Simulation summary

Task: estimate the DFT-r2SCAN result for Cd5HgO6 (No. 12).
Answer: net magnetic moment μ 0.00 μ_B/atom

Task: estimate the DFT-r2SCAN result for cubic Ag2O (Pn-3m).
Answer: net magnetic moment μ 0.00 μ_B/atom

Task: estimate the DFT-r2SCAN result for PdRuZr4 (No. 123).
Answer: net magnetic moment μ 0.00 μ_B/atom

Task: estimate the DFT-r2SCAN result for Cu7LiSb8F48 (No. 225) (remark: the magnetic order is undecided).
Answer: net magnetic moment μ 0.00 μ_B/atom

Q: What does r²SCAN+rVV10 give for SnMgF4 (No. 5)?
A: The net magnetic moment μ is 0.00 μ_B/atom.

Task: estimate the DFT-r2SCAN result for YbNiAl2 (Cmcm) (remark: the magnetic order is undecided).
Answer: net magnetic moment μ 0.00 μ_B/atom

Task: estimate the DFT-HSE06 result for Bi2CaSe4 (No. 166).
Answer: net magnetic moment μ 0.00 μ_B/atom

Task: estimate the DFT-r2SCAN result for Ti2Ta3Mo4 (P-3m1).
Answer: net magnetic moment μ 0.00 μ_B/atom

Task: estimate the r²SCANh result for Pb15Tm8SnSb8O48 (P1) (remark: 4f moments left out).
Answer: net magnetic moment μ 0.00 μ_B/atom

Q: What does DFT-r2SCAN give for Zn2Nd2Te (No. 166) (remark: 4f moments left out)?
A: The net magnetic moment μ is 0.00 μ_B/atom.

Task: estimate the DFT-r2SCAN result for Rh3Ca2P3 (No. 71).
Answer: net magnetic moment μ 0.00 μ_B/atom

Task: estimate the DFT-r2SCAN result for LaAl3 (Pm-3m).
Answer: net magnetic moment μ 0.00 μ_B/atom

Q: What does HSE06+D3 give for Pb24O23Se (No. 38)?
A: The net magnetic moment μ is 0.00 μ_B/atom.

Task: estimate the DFT-r2SCAN result for Ti8GaPb7O24 (No. 99).
Answer: net magnetic moment μ 0.00 μ_B/atom

Q: What does DFT-PBEsol give for Zr2YN3 (No. 139)?
A: The net magnetic moment μ is 0.00 μ_B/atom.

Q: What does DFT-r2SCAN give for MoCaN2 (No. 194)?
A: The net magnetic moment μ is 0.00 μ_B/atom.